Computed values

Hf5Ru6Sb (Immm); r2SCAN meta-GGA; D(E$_{F}$) 0.42 per eV per atom
Sc$_{5}$Rh$_{2}$ (C2/c, no. 15); r2SCAN meta-GGA; D(E$_{F}$) 1.02 per eV per atom
Ca2Pd2Hg (Immm); r2SCAN meta-GGA; D(E$_{F}$) 0.41 per eV per atom
Ca$_{3}$PtAu$_{2}$ (Cmmm, no. 65); r2SCAN meta-GGA; D(E$_{F}$) 0.53 per eV per atom
Mg$_{2}$AgBi (P4/mmm, no. 123); r2SCAN meta-GGA; D(E$_{F}$) 0.36 per eV per atom
BaPdSn (P21/c); r2SCAN meta-GGA; D(E$_{F}$) 0.22 per eV per atom
Ba$_{2}$AgGa$_{4}$Al$_{3}$ (P-4m2, no. 115); r2SCAN meta-GGA; D(E$_{F}$) 0.35 per eV per atom
VCrB$_{4}$ (Immm, no. 71); r2SCAN meta-GGA; D(E$_{F}$) 0.40 per eV per atom
Zr$_{4}$CAs$_{2}$N (P-3m1, no. 164); r2SCAN meta-GGA; D(E$_{F}$) 0.37 per eV per atom
Ta$_{2}$PdS$_{6}$ (C2/m, no. 12); r2SCAN+rVV10; D(E$_{F}$) 0.072 per eV per atom
YbOs2 (P63/mmc); r2SCAN meta-GGA; D(E$_{F}$) 1.44 per eV per atom
Hf$_{2}$CuGe$_{4}$ (Cmcm, no. 63); r2SCAN meta-GGA; D(E$_{F}$) 0.26 per eV per atom